Calculated properties

Formula; Space group; System; Method; Remark; Result; measured
ordered Mg0.5Zn0.5GeO3; R3, No. 146; -; SevenNet-0 (machine-learned potential); without LO-TO splitting; ω_max(Γ) 663 cm⁻¹; -
calcite-type VBO3; R-3c; spins ferromagnetic; PBE; -; "electronic DOS in a window of about ±0.2 eV centered on the Fermi energy 0.414 states/eV per atom; near-EF spin polarization 100 %; maximum atom-resolved spin moment 1.603 μB"; -
NiRhAl2; P4/mmm, No. 123; pressurized to 12 GPa; PBEsol; -; "a-axis lattice constant 2.880 Å; c 5.692 Å; density ρ 7.580 g/cm³; average nearest-neighbour interatomic distance 2.466 Å; mean distance d_avg of the 8 nearest atoms from the Ni site 2.446 Å"; -
HfZrCN; R3m, No. 160; biaxial ε∥ = -1.5%, (0001) plane; PBEsol; -; "electronic DOS in a window of about ±0.2 eV centered on the Fermi energy 0.242 states/eV per atom; average Fermi velocity 8.484 10⁵ m/s; elastic strain energy 9.550 meV atom⁻¹; avg. in-plane stress (+ = tension) -8.565 GPa"; -
LiZnNbO4; P4_122, No. 91; ε_[001] = -0.8%, uniaxial; PBEsol; -; electron effective mass m* 0.87 m_e; -
CoB; Cmcm, No. 63; ε_[100] = +1.2%, uniaxial; PET-OMat-S (machine-learned potential); -; "elastic strain energy 0.818 meV atom⁻¹; σ_uniaxial (tensile > 0) 2.827 GPa"; -
Sb2SSeTe; R3m, No. 160; -; PET-MAD-S 1.6+D3(BJ) (machine-learned potential); -; lowest zone-center optical phonon frequency (negative if imaginary) 43.43 cm⁻¹; -
ordered Ta0.25Nb0.75N; C2, No. 5; -; PBEsol; -; "d_min(Ta–first shell) 2.200 Å; longest Ta–X distance (X = first-shell neighbor) 2.234 Å"; -
WO3; P2_1/c, No. 14; -; HSE06; -; calculated bandgap 2.56 eV; WO3 (phase not stated): band gap = 2.7 eV (indirect, approximate)
ordered W0.75Mo0.25O3; I4mm, No. 107; ε_[001] = -0.8%, uniaxial; PET-OMat-S (machine-learned potential); -; volume per atom 14.2 Å³ per atom; -
antifluorite Li2Se; -; biaxial ε∥ = +1%, (110) plane; PBE; -; "lowest zone-center optical phonon frequency (negative if imaginary) 257.7 cm⁻¹; average ε∞ 4.338; static refractive index n(0) averaged over directions 2.083"; -
K2AgTlF6; Fm-3m, No. 225; -; PET-OMat-S+D3(BJ) (machine-learned potential); -; volume per atom 18.5 Å³ per atom; -